Simulation summary

According to SevenNet-0 (machine-learned potential), Ga₃AlP₂Sb₂ (P3m1) (remark: without LO-TO splitting) has an ω_max(Γ) of 396 cm-1.
According to SCAN, Rb₂InAlS₄ (P2/m) has an electron band mass of 0.36 mₑ.
At the r2SCAN level, Ba₂WO₅ (Pnma) (uniaxially strained by +1.2% along [100]) shows an atomic volume of 15.4 Å3/atom.
At the TASK level, Al₄InNPAs₃ (Cm) (constrained to the Al₄GaNPAs₃ lattice) shows a calculated lowest direct band-gap energy E_dir of 1.894 eV.